Within PET-MAD-S 1.6 (machine-learned potential), a neutral S-on-Se antisite (site 3 of 7) in Sn2Pt3S3Se7 in P3m1, No. 156 (45-atom cell, from the pure elements) (remark: doubtful: it includes the strain energy of another functional's geometry) is found to have a ΔEf of -0.25 eV.
Within PET-OMat-S (machine-learned potential), a neutral Ru vacancy in RuFe2Ga in F-43m, No. 216 (32-atom cell, from the pure elements) is found to have a ΔEf of 0.65 eV.
Within LDA, a neutral Bi interstitial in Sn3SbBi3 in P-1 (28-atom cell, from the pure elements) (remark: doubtful: it includes the strain energy of another functional's geometry) is found to have a ΔEf of 1.21 eV.
A neutral Y-on-Ga antisite (site 3 of 3) in Y4Ga3Al in Pmm2, No. 25 (32-atom cell, from the pure elements) was studied in GGA-PBEsol, where its ΔEf equals 2.51 eV.